First-principles data

1. α-cristobalite SiO2(101) surface with 4.9 single silanols/nm², etch step (*O)3Si(NH2) + HF(g) + H2O(g) → (*O)2SiF(NH2) + *OH + H2O(g) (HF breaking the Si-O back bond, with H2O as the proton's relay), 1.63 nm² cell: r²SCAN+rVV10 (remark: this method missed its lab check on barriers) E_act (adsorbed reactants → TS) 1.05 eV, ΔE‡ measured from the separated reactants -0.31 eV, reverse barrier from the adsorbed products 0.05 eV
2. WGe2 [Pnma], r2SCAN structure, axes b < a < c: PBEsol ballistic conductance per unit area across the (001) plane 0.111 ×10¹⁵ S/m², ballistic conductance per unit area across the (100) plane 0.103 ×10¹⁵ S/m², ballistic conductance per unit area across the (010) plane 0.145 ×10¹⁵ S/m², ballistic conductance per unit area across the (110) plane 0.138 ×10¹⁵ S/m², ballistic conductance per unit area across the (101) plane 0.113 ×10¹⁵ S/m², ballistic conductance per unit area across the (011) plane 0.142 ×10¹⁵ S/m²